{"compound": "Zr2TlN MAX phase", "method": "SevenNet-0 (machine-learned potential)", "B_0 [GPa]": 121}
{"compound": "Ge3Si4C3", "space_group": "R3m, no. 160", "system": "in the unit cell of Sn3Si4C3", "method": "r²SCAN", "remark": "doubtful", "density of states within about 0.2 eV of the Fermi energy [states/eV per atom]": 0.077}
{"compound": "NbMo6", "space_group": "R-3m, no. 166", "method": "MACE-MPA-0 (machine-learned potential)", "mean atomic volume [A^3/atom]": 16}
{"compound": "Ce2O3", "space_group": "P-3m1", "system": "-3% biaxial strain in the (11-20) plane", "method": "SevenNet-l3i5 (machine-learned potential)", "E(ε) − E(0) [meV/atom]": 13.73, "avg. in-plane stress (+ = tension) [GPa]": -4.810}
{"compound": "Rh5Pt", "space_group": "Cmmm, no. 65", "method": "SevenNet-0 (machine-learned potential)", "E_f [eV/atom]": 0.0}
{"compound": "CuSiAsS", "space_group": "R3m", "method": "LAK", "strong-absorption onset (α = 10 μm⁻¹) [eV]": 2.203, "reflectance (589 nm) [%]": 29.13, "real refractive index (589 nm)": 3.275, "k (589 nm)": 0.456, "real refractive index (193 nm)": 2.088, "k (193 nm)": 2.019}
{"compound": "Ti3VS3Se5", "space_group": "P3m1", "system": "+1.5% uniaxial strain along [1-100]", "method": "HSE06+D3(BJ)", "largest on-site spin moment [μB]": 1.264}
{"compound": "NiAg8In5", "space_group": "Amm2, no. 38", "method": "PET-OMAD-S (machine-learned potential)", "mean atomic volume [A^3/atom]": 18}
{"compound": "WN2", "space_group": "R-3m", "method": "GGA-PBEsol", "density of states within about 0.2 eV of the Fermi energy [states/eV per atom]": 0.318, "⟨v_F⟩ [10⁵ m/s]": 5.558, "Voigt–Reuss–Hill shear modulus [GPa]": 76.79, "Hill-averaged Young's modulus [GPa]": 214.2, "second-order elastic constant C11 [GPa]": 415.9, "second-order elastic constant C12 [GPa]": 301.9}
{"compound": "Co4Ni5", "space_group": "I4/mmm", "method": "PBEsol+DMFT", "calculated VBM–CBM gap [eV]": 0.0}
{"compound": "MnFe2Ni", "space_group": "P4/mmm, no. 123", "system": "biaxial ε_∥ = +0.8%, (001) plane", "method": "OFR2", "remark": "doubtful", "density of states within about 0.2 eV of the Fermi energy [states/eV per atom]": 0.897, "⟨v_F⟩ [10⁵ m/s]": 3.391, "spin polarization around the Fermi energy [%]": 15.51, "largest on-site spin moment [μB]": 2.146}
{"compound": "Mg2SnSe4", "space_group": "Fd-3m, no. 227", "method": "DFT-LDA", "mean atomic volume [A^3/atom]": 24}